Computed values

We ran r²SCAN+rVV10 on a C atom (in C8H18N2Ni; bonded to 3 H and C; C-C 1.52 Å; one of 4 alike) of the adsorbed product of the step Si-H* + Ni(iPr-amd)2 → Si-Ni(iPr-amd)* + HiPr-amd (iPr-amd = N,N'-diisopropylacetamidinato) on silicon (100) surface in the 2×1 reconstruction with one hydrogen atom bonded to each dimer atom (coverage 0.85 × 10¹⁴ cm⁻²) (remark: the product may have lower forms) and found that its bonded C–H distance is 1.09 angstrom and its height above the topmost non-hydrogen atom of the adsorbate-free surface is 3.4 angstrom. We ran r²SCAN+rVV10 on the reaction Al-O + H2O → Al-OH + H-O of one molecule with one Al-O bond in amorphous LaAlO3 (at one 1.75 Å bond picked as typical, with the attacked Al bonded to 4 O, and the leaving O to 2 Al and 2 La at angles of 85°, 121° and 126° to the bond, with the molecule beside it, before it reacts) (remark: a learned potential made the glass; other bonds change too) and found that its q_Bader(attacked Al) is 2.47 e, its Bader charge of the leaving oxygen is -1.59 e, its net Bader charge on the reacting molecule's O is -1.38 e and its Bader charge on the transferred H atom is 0.64 e. When the TaSi2(10-12) surface reaction N(CH3)2* → CH3NCH2* + H* (Si-terminated slab, 11.8 at./nm² of preadsorbed Si) (in-plane cell area 1.53 nm²) is calculated with harmonic transition-state theory on r²SCAN+rVV10//rev-vdW-DF2 (remark: the same calculation in rev-vdW-DF2 missed its lab check on clean surfaces' barriers), the log10 k_fwd (s⁻¹) at 200 °C is -0.6, the log10 k_fwd (s⁻¹) at 300 °C is 1.7, the log10 k_fwd (s⁻¹) at 400 °C is 3.3 and the log10 of the reverse reaction rate per site in s⁻¹ at unit coverages and 300 °C is -2.6. We ran HISS on the Zr_Si-H_i complex in quartz (silicon dioxide) (space group P3221) (net magnetization 1 μB (q = 0), 0 μB (q = -1), metastable geometry for q = 0) (remark: one charge is never the lowest (negative U); the carrier moves to other atoms on the way, and a lower barrier may exist; one vibration describes it poorly; such barriers missed their lab check, and real ones can be far lower) and found that its classical thermal barrier for hole capture from the 1D configuration-coordinate model, starting charge state -1 is 2.06 eV and its activation barrier for capture of a hole at charge -1, Marcus model is 0.32 eV. When the Sn_Ge-V_Si complex in zinc-blende Si0.5Ge0.5 (space group F-43m) (an ordered alloy, charge -1, spin 1/2, about Cs symmetry, nucleus: Ge with 3 Si at 2.39 to 2.45 Å and 1 Sn at 3.02 Å, with the most spin, mean of 2 alike) is calculated with r²SCAN on HSE06 geometries (remark: sensitive to the k-mesh), the spin density integrated over the atom's Voronoi cell is 0.170 electrons. When the reaction W(CO)5* → W(CO)4* + CO* (further dissociation; following W(CO)6 → W(CO)5* + CO*; the grafted W is bonded to four W of the surface) on unpassivated W(110) surface (A = 1.13 nm² per surface cell) is calculated with r²SCAN+rVV10 (remark: not checked against measurements), the net energy change on reaction, ΔE is 0.21 eV and the reaction energy for forming the product at the most favourable site found is -0.33 eV. We ran DFT (r2SCAN) on an O atom (bonded to 3 Ga; to 4 Ga without the defect; 3.64 Å from the defect) at an O vacancy holding one H (charge +1; as H on metal; the missing O was bonded to 1 In and 2 Ga; nearest metals Ga at 1.7 Å, In at 2.2 Å, Ga at 2.8 Å, Ga at 3.0 Å and Ga at 3.3 Å) in amorphous In-Ga oxide (In:Ga = 1:5) (remark: such values missed their lab check; a learned potential made the glass; includes a lasting rearrangement of the glass) and found that its ¹⁷O C_Q is 4.17 MHz and its quadrupolar asymmetry parameter ηQ is 0.87. We ran DFT (r2SCAN) on a Zn atom (bonded to 3 O; 3.61 Å from the defect) at an O vacancy (charge 0; the missing O was bonded to 4 Zn; nearest metals Zn at 1.6 Å, Zn at 1.7 Å, Zn at 1.7 Å, Zn at 2.0 Å and Zn at 3.1 Å) in amorphous gallium-zinc oxide (1:5 Ga:Zn) (remark: such values missed their lab check; a learned potential made the glass) and found that its zinc-67 quadrupolar coupling C_Q is 51.7 MHz and its quadrupolar asymmetry parameter ηQ is 0.27.